First-principles data

Calculations on Ga2GeTe in I-42d, #122 with HSE06 with spin-orbit coupling where it matters, at 300 K yield a density of states effective mass for electrons mde with the HSE06 hybrid functional of 0.07 mₑ.
Calculations on ZnBeO2 in Pna21, #33 with HSE06 with spin-orbit coupling where it matters, at 300 K yield a density of states effective mass for electrons mde with the HSE06 hybrid functional of 0.40 mₑ.
Calculations on Ba2ZnWO6 (barium zinc tungstate) in Fm-3m, #225 with HSE06 yield a density of states effective mass for electrons mde with the HSE06 hybrid functional of 3.63 mₑ, a Nv*K* (electrons, HSE06) of 3.3, a HSE06 conduction-band effective mass in the light-mass direction of 1.63 mₑ, a HSE06 electron effective mass along the heaviest direction of 1.63 mₑ, a minimum vertical separation between the two lowest conduction bands near the CBM (HSE06) of 0.59 eV and an assured Fermi surface complexity factor for electrons from HSE06 of 3.3.
With HSE06 with spin-orbit coupling where it matters, at 300 K, we obtain for TlAlTe2 in I4/mcm, #140 a density of states effective mass for electrons mde with the HSE06 hybrid functional of 0.42 mₑ.
Calculations on BaInGeF in P3m1, #156 with HSE06 with spin-orbit coupling where it matters, at 300 K yield a density of states effective mass for electrons mde with the HSE06 hybrid functional of 0.19 mₑ.
Calculations on BeGeN2 in Pna21, #33 (carriers: electrons) with HSE06 with spin-orbit coupling where it matters, at 300 K yield a density of states effective mass for electrons mde with the HSE06 hybrid functional of 0.37 mₑ.
With HSE06 with spin-orbit coupling where it matters, at 300 K, we obtain for ZnInON in Pca21, #29 (carriers: electrons) a density of states effective mass for electrons mde with the HSE06 hybrid functional of 0.14 mₑ.
Calculations on K2Zn5As4 in Cmcm, #63 with HSE06 with spin-orbit coupling where it matters, at 300 K yield a density of states effective mass for electrons mde with the HSE06 hybrid functional of 0.28 mₑ.